[DFT-LDA] antipolar orthorhombic (Pbca) ZrO2 with La on 12.5% of the cation sites and compensating vacancies on 3.12% of the O sites, with the dopants filling adjacent cation planes in turn, normal to the polar phase's a axis, fully relaxed Zr₂₈La₄O₆₂ supercell (remark: not checked against measurements): shortest pseudocubic lattice parameter = 5.053 Å, middle pseudocubic lattice parameter = 5.108 Å, largest of the three pseudocubic cell lengths = 5.267 Å
[GGA-PBEsol] cation-anion co-doped m-ZrO₂ (P21/c), Gd on 6.25% of cation sites, F on 3.12% of anion sites, cell and ions relaxed to zero stress, single Zr₃₀Gd₂O₆₂F₂ SQS cell (remark: not checked against measurements): shortest pseudocubic lattice parameter = 5.160 Å, middle pseudocubic lattice parameter = 5.222 Å, largest of the three pseudocubic cell lengths = 5.326 Å
[r²SCAN] lanthanum-doped o-HfO₂ (Pbcn), dopant content 6.25% of cation sites, compensating oxygen-vacancy content 1.56% of oxygen sites, cell and ions relaxed to zero stress, single Hf₃₀La₂O₆₃ SQS cell (remark: not checked against measurements): shortest pseudocubic lattice parameter = 4.956 Å, middle pseudocubic lattice parameter = 5.248 Å, largest of the three pseudocubic cell lengths = 5.727 Å
[r2SCAN+rVV10] antipolar orthorhombic (Pbca) Hf0.5Zr0.5O2 with Al on 6.25% of the cation sites and compensating vacancies on 1.56% of the O sites, clamped to the polar phase's (111) plane at +1% biaxial strain, in its own lowest orientation, one quasi-random Hf15Zr15Al2O63 cell (remark: not checked against measurements): shortest pseudocubic lattice parameter = 5.016 Å, middle pseudocubic lattice parameter = 5.074 Å, largest of the three pseudocubic cell lengths = 5.238 Å
[r2SCAN+rVV10] ZrO₂ in the tetragonal P42/nmc structure with Ca replacing 9.38% of the cations, charge-balanced by vacancies on 4.69% of the O sites, cell and ions relaxed to zero stress, single Zr₂₉Ca₃O₆₁ SQS cell (remark: not checked against measurements): shortest pseudocubic lattice parameter = 5.106 Å, middle pseudocubic lattice parameter = 5.125 Å, largest of the three pseudocubic cell lengths = 5.152 Å
[r²SCAN] Gd/Nb co-doped tetragonal Hf₀.₅Zr₀.₅O₂ (P42/nmc) with 12.5% Gd and 12.5% Nb on the cation sites, cell and ions relaxed to zero stress, single Hf₁₂Zr₁₂Gd₄Nb₄O₆₄ SQS cell (remark: not checked against measurements): shortest pseudocubic lattice parameter = 5.121 Å, middle pseudocubic lattice parameter = 5.132 Å, largest of the three pseudocubic cell lengths = 5.226 Å
[GGA-PBEsol] Ni-doped antipolar orthorhombic Pbca ZrO₂ with 9.38% Ni on the cation sites and 4.69% charge-compensating O vacancies on the O sites, cell and ions relaxed to zero stress, single Zr₂₉Ni₃O₆₁ SQS cell (remark: not checked against measurements): shortest pseudocubic lattice parameter = 5.039 Å, middle pseudocubic lattice parameter = 5.109 Å, largest of the three pseudocubic cell lengths = 5.178 Å
[HSE] Ti-doped monoclinic ZrO₂ (P21/c) with 3.12% of cation sites substituted, cell and ions relaxed to zero stress, single Zr₃₁TiO₆₄ SQS cell (remark: not checked against measurements): shortest pseudocubic lattice parameter = 5.140 Å, middle pseudocubic lattice parameter = 5.186 Å, largest of the three pseudocubic cell lengths = 5.320 Å
[r²SCAN] tetragonal (P42/nmc) Hf0.5Zr0.5O2, clamped to the polar phase's (011) plane at 0% biaxial strain, in its own lowest orientation, one quasi-random Hf16Zr16O64 cell (remark: not checked against measurements): shortest pseudocubic lattice parameter = 5.068 Å, middle pseudocubic lattice parameter = 5.069 Å, largest of the three pseudocubic cell lengths = 5.267 Å
[r2SCAN+rVV10] antipolar Pbca Hf₀.₅Zr₀.₅O₂ co-doped with 3.12% Gd and 3.12% Sc on the cation sublattice and charge-compensated by 1.56% vacancies on the O sublattice, cell and ions relaxed to zero stress, single Hf₁₅Zr₁₅GdScO₆₃ SQS cell (remark: not checked against measurements): shortest pseudocubic lattice parameter = 5.018 Å, middle pseudocubic lattice parameter = 5.086 Å, largest of the three pseudocubic cell lengths = 5.246 Å
[DFT-LDA] antipolar orthorhombic (Pbca) ZrO2 with Si on 6.25% of the cation sites and uncompensated vacancies on 1.56% of the O sites, stress-free, one quasi-random Zr30Si2O63 cell (remark: not checked against measurements): shortest pseudocubic lattice parameter = 4.977 Å, middle pseudocubic lattice parameter = 5.035 Å, largest of the three pseudocubic cell lengths = 5.186 Å
[DFT-LDA] ZrO₂ in the tetragonal P42/nmc structure with Ga replacing 12.5% of the cations, charge-balanced by vacancies on 3.12% of the O sites, epitaxial constraint: polar phase (111), biaxial strain -2%, orientation of lowest energy for this phase, 1 SQS, Zr₂₈Ga₄O₆₂ (remark: not checked against measurements; the tetragonal cell is distorted, and is tetragonal only on average): shortest pseudocubic lattice parameter = 5.009 Å, middle pseudocubic lattice parameter = 5.044 Å, largest of the three pseudocubic cell lengths = 5.090 Å
[DFT-LDA] N-doped tetragonal (P42/nmc) HfO₂ with N on 9.38% of anion sites and charge-compensating O vacancies on 4.69% of O sites, fully relaxed Hf₃₂O₅₅N₆ supercell (remark: not checked against measurements): shortest pseudocubic lattice parameter = 5.004 Å, middle pseudocubic lattice parameter = 5.018 Å, largest of the three pseudocubic cell lengths = 5.055 Å
[DFT-LDA] O-deficient, Ba-doped monoclinic HfO₂ (P21/c), 3.12% of cation sites holding Ba and 1.56% of O sites empty for charge neutrality, epitaxial constraint: polar phase (111), biaxial strain +3%, orientation of lowest energy for this phase, 1 SQS, Hf₃₁BaO₆₃ (remark: not checked against measurements): shortest pseudocubic lattice parameter = 4.923 Å, middle pseudocubic lattice parameter = 5.095 Å, largest of the three pseudocubic cell lengths = 5.291 Å
[r2SCAN+rVV10] O-deficient, Ca-doped monoclinic Hf₀.₅Zr₀.₅O₂ (P21/c), 3.12% of cation sites holding Ca and 1.56% of O sites empty for charge neutrality, epitaxial constraint: polar phase (111), biaxial strain -1%, orientation of lowest energy for this phase, 1 SQS, Zr₁₆Hf₁₅CaO₆₃ (remark: not checked against measurements; the monoclinic phase is strongly distorted): shortest pseudocubic lattice parameter = 5.064 Å, middle pseudocubic lattice parameter = 5.163 Å, largest of the three pseudocubic cell lengths = 5.366 Å
[r²SCAN] tetragonal (P42/nmc) ZrO2 with Gd on 6.25% of the cation sites and compensating vacancies on 1.56% of the O sites, clamped to the polar phase's (001) plane at -1% biaxial strain, in its own lowest orientation, one quasi-random Zr30Gd2O63 cell (remark: not checked against measurements): shortest pseudocubic lattice parameter = 5.048 Å, middle pseudocubic lattice parameter = 5.135 Å, largest of the three pseudocubic cell lengths = 5.239 Å
[DFT-LDA] ZrO₂ in the tetragonal P42/nmc structure with Mg replacing 3.12% of the cations, charge-balanced by vacancies on 1.56% of the O sites, epitaxial constraint: polar phase (111), biaxial strain +2%, orientation of lowest energy for this phase, 1 SQS, Zr₃₁MgO₆₃ (remark: not checked against measurements; the tetragonal cell is distorted, and is tetragonal only on average): shortest pseudocubic lattice parameter = 5.067 Å, middle pseudocubic lattice parameter = 5.070 Å, largest of the three pseudocubic cell lengths = 5.158 Å
[r2SCAN+rVV10] O-deficient, La-doped monoclinic ZrO₂ (P21/c), 6.25% of cation sites holding La and 1.56% of O sites empty for charge neutrality, cell and ions relaxed to zero stress, single Zr₃₀La₂O₆₃ SQS cell (remark: not checked against measurements): shortest pseudocubic lattice parameter = 5.148 Å, middle pseudocubic lattice parameter = 5.271 Å, largest of the three pseudocubic cell lengths = 5.297 Å
[DFT-LDA] Hf₀.₅Zr₀.₅O₂:Al,Ga (P21/c monoclinic), Al on 3.12% and Ga on 3.12% of cation sites, compensating vacancies on 1.56% of O sites, cell and ions relaxed to zero stress, single Hf₁₅Zr₁₅AlGaO₆₃ SQS cell (remark: not checked against measurements): shortest pseudocubic lattice parameter = 5.064 Å, middle pseudocubic lattice parameter = 5.123 Å, largest of the three pseudocubic cell lengths = 5.232 Å
[GGA-PBEsol] antipolar orthorhombic (Pbca) ZrO2 with Y on 6.25% of the cation sites and compensating vacancies on 1.56% of the O sites, clamped to the polar phase's (111) plane at 0% biaxial strain, in its own lowest orientation, one quasi-random Zr30Y2O63 cell (remark: not checked against measurements): shortest pseudocubic lattice parameter = 5.044 Å, middle pseudocubic lattice parameter = 5.103 Å, largest of the three pseudocubic cell lengths = 5.257 Å
[DFT-LDA] antipolar orthorhombic (Pbca) ZrO2 with Ge on 6.25% of the cation sites, clamped to the polar phase's (111) plane at +1% biaxial strain, in its own lowest orientation, one quasi-random Zr30Ge2O64 cell (remark: not checked against measurements): shortest pseudocubic lattice parameter = 5.006 Å, middle pseudocubic lattice parameter = 5.049 Å, largest of the three pseudocubic cell lengths = 5.213 Å
[DFT-LDA] polar orthorhombic (Pca21) ZrO2 with Ca on 3.12% of the cation sites and compensating vacancies on 1.56% of the O sites, clamped to the polar phase's (111) plane at -2% biaxial strain, in its own lowest orientation, one quasi-random Zr31CaO63 cell (remark: not checked against measurements): shortest pseudocubic lattice parameter = 4.990 Å, middle pseudocubic lattice parameter = 5.021 Å, largest of the three pseudocubic cell lengths = 5.171 Å
[r2SCAN+rVV10] Sc-doped antipolar orthorhombic Pbca ZrO₂ with 6.25% Sc on the cation sites and 1.56% charge-compensating O vacancies on the O sites, epitaxial constraint: polar phase (001), biaxial strain +3%, orientation of lowest energy for this phase, 1 SQS, Zr₃₀Sc₂O₆₃ (remark: not checked against measurements): shortest pseudocubic lattice parameter = 4.912 Å, middle pseudocubic lattice parameter = 5.212 Å, largest of the three pseudocubic cell lengths = 5.418 Å
[r2SCAN+rVV10] polar orthorhombic (Pca21) Hf0.5Zr0.5O2 with La on 6.25% of the cation sites and compensating vacancies on 1.56% of the O sites, clamped to the polar phase's (001) plane at +3% biaxial strain, in its own lowest orientation, one quasi-random Hf15Zr15La2O63 cell (remark: not checked against measurements): shortest pseudocubic lattice parameter = 4.982 Å, middle pseudocubic lattice parameter = 5.218 Å, largest of the three pseudocubic cell lengths = 5.440 Å